Computed values

1. La3InB in Pm-3m: r2SCAN formation energy -0.3 eV/atom
2. LiYZnN2 in P3m1: r2SCAN volume 12 Å³/atom
3. WTa3H4 in P2/m, no. 10: r2SCAN formation energy -0.1 eV/atom
4. MoInBiO6 in Pca21, no. 29: r²SCAN, for one domain at 0 K size of the longitudinal piezoelectric coefficient d along c 9.3 pC/N
5. NiAs-type PtBi in P63/mmc: r2SCAN net magnetic moment 0.0 μB/atom
6. HfSeI2 in C2/m, no. 12: PBE holes' distance to the next band at their edge 0.24 eV, holes' least distance to the next band, among the states near their edge 0.08 eV, limited density-of-states mass of the electrons 0.85 mₑ
7. SnAl2BeAs4 in I-4, no. 82: r2SCAN volume 23 Å³/atom
8. SnCoSc in Pnma, no. 62: r2SCAN formation energy -0.4 eV/atom
9. TeO2 in P-421m, no. 113: G0W0 with spin-orbit coupling calculated band gap 4.5 eV; vs measured: TeO2 (amorphous): optical gap 3.37 eV
10. Ni3Si7P10 in Pmm2, no. 25: a learned potential, quasi-harmonic to first order, on a structure that the potential relaxed and DFT didn't mean linear thermal expansion at 300 K by a learned potential 3.6 10⁻⁶/K, mean linear thermal expansion from 300 to 1000 K by a learned potential 4.7 10⁻⁶/K, mean Grüneisen parameter at 300 K by a learned potential 0.62, thermal pressure coefficient at 300 K by a learned potential 1.21 MPa/K, thermal expansion along a at 300 K by a learned potential 2.3 10⁻⁶/K, thermal expansion along b at 300 K by a learned potential 3.6 10⁻⁶/K
11. Nb6PdAu in Pm-3: LDA formation energy -0.2 eV/atom
12. Y8Ru4N3 in P4mm: r²SCAN+rVV10, from the Fermi surface mean plasma frequency 3.51 eV